First-principles data

formula & space group & functional & result \\
\hline
Li4BaCu3F12 & Im-3 & r2SCAN & volume 10.7 Å³/atom \\
SrAs & Pbca, #61 & r2SCAN & r2SCAN gap without the coupling 0.92 eV \\
FrBaSb & Pnma & r²SCAN+rVV10 & energy above hull 0.0 meV/atom; density 5.55 g/cm³; formation energy with spin-orbit coupling -0.995 eV/atom \\
Mg$_2$AuZn & Cmcm, #63 & r2SCAN & states at Fermi level with spin-orbit coupling 0.24 per eV per atom \\
PtGe2 & P21/c & r2SCAN & wavelength (dip in reflectance) 540 nm; reflectance (dip in reflectance) 45 % \\
KFeHBP$_2$O$_9$ & P$\bar{1}$, #2 & r²SCAN+U & elastic constant (C45) -2.9 GPa; elastic constant (C46) -6.0 GPa; elastic constant (C56) -7.5 GPa \\
LaInAl & P$\bar{6}$m2, #187 & r2SCAN & states at the Fermi level per eV per atom of its element (La 5d) 0.94; states at the Fermi level per eV per atom of its element (La 4f) 0.057; states at the Fermi level per eV per atom of its element (In 5s) 0.011; states at the Fermi level per eV per atom of its element (In 5p) 0.20; states at the Fermi level per eV per atom of its element (Al 3p) 0.23 \\
Mg$_2$CuAuAs$_2$ & Pm, #6 & HSE06 & theoretical band gap 0.00 eV \\
C$_8$H$_6$S$_2$ & P2$_1$/c, #14 & HSE06 & theoretical band gap 3.21 eV \\
Sr$_7$Sn(BO$_3$)$_6$ & R$\bar{3}$, #148 & r2SCAN & field gradient Vzz (Sn) 3.62 ×10²¹ V/m²; field gradient's asymmetry (Sn) 0.00; field gradient Vzz (B) 2.64 ×10²¹ V/m²; field gradient's asymmetry (B) 0.36; quadrupole coupling size (B) 2.59 MHz; highest NQR line (B) 1.32 MHz \\
Ag$_2$HgAuI$_6$ & P1, #1 & r²SCAN+rVV10 & energy of formation -0.17 eV/atom \\
RbLiMn$_2$Cl$_6$ & C2/c, #15 & r²SCAN+U+rVV10 & energy above hull 100 meV/atom; density 2.46 g/cm³ \\
Fe$_2$Ni$_5$Pd$_5$ & C2/m, #12 & r2SCAN & site moments (Fe) 3.33 μB \\
WPt$_6$Ga & P4/mmm, #123 & r2SCAN & volume 15.2 Å³/atom \\
LaMg$_2$Ni$_2$ & I4/mmm, #139 & r2SCAN & colour CIELAB (L*) 82; colour CIELAB (a*) 3; colour CIELAB (b*) -4; colour CIELAB (C*) 5 \\
FrB3H8 & Cmcm & HSE06 & theoretical least direct gap 7.25 eV; theoretical band gap with spin-orbit coupling 7.09 eV; theoretical least direct gap with spin-orbit coupling 7.25 eV \\